DFT results

## WC-type NTa, Re_Ta defect, 1 of 18 replaced
r²SCAN results
length of lattice vector a: 2.933 angstrom
c lattice constant: 2.877 angstrom
average distance from the dopant site to its 6 nearest neighbors: 2.214 angstrom
relative change in mean atomic volume: -0.507 %

## Au4LaLi3 in C2/m
GGA-PBEsol results
density of states within about 0.4 eV of the Fermi energy: 0.377 states/eV per atom

## TlInF3 in I4/mmm, (101) surface, 12.7 Å film
r²SCAN results
remark: doubtful
work function φ: 4.40 eV

## TiCo in Pnma, (010) surface, 8.1 Å film
GGA-PBEsol results
remark: doubtful: this method may have relaxed the cell to another structure than the given one
density of states within about 0.2 eV of the Fermi energy: 1.084 states/eV per atom